Simulation summary

Calculations on orthorhombic HoPt in Pnma, orthorhombic with linear response in r2SCAN yield a λ of 0.28.
Calculations on orthorhombic Sc₃Sn₇ in Cmmm, orthorhombic with r²SCAN yield a shear modulus G of 28 GPa and an elastic modulus (E) of 74 GPa.
With r2SCAN+U, we obtain for the (110) cubic AcFeO₃ surface in Pm3̄m, cubic (remark: may be polar) an E_surf of 2.6 J m⁻².
With r²SCAN, we obtain for the (110) surface of Nd5GeSe4 in I4/m an E_surf of 0.8 J m⁻².
With phonons alone in PBEsol, at 300 K, we obtain for tetragonal V₃B₂ in P4/mbm, tetragonal an electronic mean free path ℓ at T = 300 K of 15.8 nm.
With phonons alone in r2SCAN, at 300 K, we obtain for monoclinic ScZr₅N₆ in C2/m, monoclinic an electron MFP at 300 K (r²SCAN, incl. SOC correction if any) of 5.7 nm and a resistivity due to electron-phonon scattering at 300 K of 18.17 uOhm cm.
With r2SCAN+rVV10, we obtain for ThGeS in I4/mmm a shear modulus G of 65 GPa and an elastic modulus (E) of 163 GPa.
Calculations on tetragonal ordered Cd₀.₇₅Zn₀.₂₅S in I4̄2m, tetragonal (temperature: 300) with r2SCAN+rVV10 yield a phonon thermal conductivity κph in the direction where it is highest, from the Boltzmann equation with r2SCAN at 300 K of 8.42 W/m·K, a direction-averaged phonon thermal conductivity of the isotopically pure crystal at 300 K from the Boltzmann transport equation with r2SCAN of 8.42 W/m·K, a four-phonon contribution to the total scattering rate of heat-carrying phonons at 300 K (BTE, r2SCAN) of 27.4 %, a phonon mean free path at 50% cumulative lattice thermal conductivity at 300 K (BTE, r2SCAN) of 122.4 nm, a κph,a (300 K, r2SCAN BTE) of 8.42 W/m·K and a b-axis lattice thermal conductivity at 300 K from the Boltzmann transport equation with r2SCAN of 8.42 W/m·K.
With r2SCAN+rVV10, we obtain for the (311) cubic Li₂HgBi surface in F4̄3m, cubic (remark: perhaps lowered by a distortion) an E_surf of 0.1 J m⁻².
With r2SCAN+rVV10, we obtain for the (112̄0) rhombohedral HgZnSeS surface in R3m, rhombohedral an E_surf of 0.4 J m⁻².
Calculations on KNb2S4 in Imm2 with r²SCAN yield a density ρ of 3.67 g cm⁻³, an energy relative to competing phases of 25 meV atom⁻¹, an E_coh of 5.08 eV/atom and a density of states at the Fermi level of 0.38 per eV per atom.
With r²SCAN, we obtain for the (150) surface of LiSrIn4 in Cmcm an E_surf of 0.6 J m⁻².